Simulation summary

P on the Co site at the Σ11 (113)[1-10] symmetric tilt grain boundary in fluorite CoSi2, one solute atom per 0.94 nm²; RPBE (remark: not checked against measurements; the fracture surfaces are metastable); ΔW_sep per solute atom (Rice-Wang), as-cleaved solute site, negative for embrittlement -0.70 eV
amorphous Ga-Zn oxide (Ga:Zn = 1:2), O atom (bonded to 3 Ga; 2.47 Å from the defect) at an O vacancy with one H 3.8 Å away (charge -1; as H on metal; the missing O was bonded to 2 Ga and 1 Zn; the metals nearest to the vacant site are Zn at 1.7 Å, Ga at 1.8 Å, Zn at 2.1 Å, Zn at 2.4 Å and Zn at 2.8 Å); HSE06 on r²SCAN geometries (remark: such values missed their lab check; a learned potential made the glass; metals trap two of the electrons, and in HSE06 such forms are almost never as stable as charge +1); ¹⁷O NMR quadrupolar coupling parameter C_Q 6.37 MHz
LaF3(0001) slab, ligand transfer F* + BCl3 → Cl* + BFCl2, which hands Cl to a top La atom (originally bonded to 9 F; already with 2 Cl in place of as many F), 1.33 nm² cell; HSE06-D3(BJ)//r²SCAN+rVV10 (remark: r2SCAN+rVV10 missed its lab check on barriers; other bonds change too; the saddle may be that of another motion); activation barrier relative to the adsorbed state 0.26 eV; E_TS − E_separated reactants -1.08 eV; reverse barrier from the adsorbed products 0.20 eV
θ-aluminium oxide, missing Al atom (v_Al), on the Al site with 4 O neighbours at a mean 1.77 Å, net spin 3 μB at charge 0 and 2 μB at charge -1; HISS (remark: the spin is unsure; such values missed their lab check); energy released on relaxing charge state 0 from the equilibrium geometry of charge state -1 to its own 1.45 eV; dimensionless Huang–Rhys coupling constant S for the defect relaxing in charge state 0 from its charge -1 geometry 23; ħΩ (charge 0, 0/-1 configuration coordinate) 57 meV; energy released on relaxing charge state -1 from the equilibrium geometry of charge state 0 to its own 1.83 eV; dimensionless Huang–Rhys coupling constant S for the defect relaxing in charge state -1 from its charge 0 geometry 28; ħΩ (charge -1, 0/-1 configuration coordinate) 60 meV
monoclinic zirconium oxide (space group #14), substitutional Ta on the Zr site (Ta_Zr), charge 0, spin 1/2, about C1 symmetry, nucleus: O with 1 Ta at 2.01 Å and 2 Zr at 2.10 to 2.16 Å, 2.01 Å from the atom with the most spin; hybrid DFT (HSE06); ¹⁷O principal hyperfine coupling constant (smallest in magnitude) -0.82 MHz; intermediate-magnitude principal value of the ¹⁷O hyperfine tensor 6.07 MHz; ¹⁷O HFC principal value A_ii (greatest in magnitude) 8.52 MHz; core contribution to the ¹⁷O Fermi contact term -0.18 MHz
hafnium zirconate (HfZrO4) (space group #65), interstitial Li (Li_i); DD-RSH-CAM (remark: the carriers may be the host's own; a lower state may be missing; this method missed its lab check on levels); ZPL position for hole capture by a center of charge 0 5.95 eV; relaxation energy for hole capture in charge state 0 1.08 eV; average phonon energy ⟨ħω⟩ for hole trapping at a defect of charge 0 79 meV; HR factor S, lower limit (h⁺ capture, charge state 0) 13.6; classical energy barrier for hole capture by multiphonon emission at charge 0 5.50 eV; E_em (radiative h⁺ capture, initial charge 0) 4.87 eV
reaction Mo(CH2CHCH2)Cp(CO)2* + H* → MoCp(CO)2* + CH3CHCH2* on Mo(110) precovered with 4.6 H per nm², 1.75 nm² cell; rev-vdW-DF2 (remark: a lower path, on which other bonds change too, may exist; the barrier may be too low, as DFT didn't follow the whole path; DFT didn't follow the whole path); Mo-C separation at the saddle point for the dissociating bond 2.58 angstrom; d_TS(C-H), forming bond 1.57 angstrom; TS imaginary mode frequency with a frozen slab (absolute value) 1111 cm⁻¹; q_Bader(ads) at the TS -2.81 e; ZPE correction to E_a,fwd -0.01 eV
carborundum (SiC) (space group #216), B substituting for Si at an undissociated screw dislocation, Burgers vector 1/2⟨110⟩, line along ⟨110⟩, core structure: glide set, reconstructed with a double period, one defect per 12.3 Å of line; HSE06 on r²SCAN geometries (remark: not checked against measurements); most stable charge state at the dislocation core with the Fermi level at mid-gap 1 e; ground-state charge of the defect in bulk material away from the dislocation, E_F at the middle of the band gap -1 e; (+1/0) transition level above the bulk valence band maximum for the defect at the dislocation core 1.61 eV; (0/-1) transition level above the bulk valence band maximum for the defect at the dislocation core 1.88 eV; ε(0/-1) − E_VBM in the bulk 0.39 eV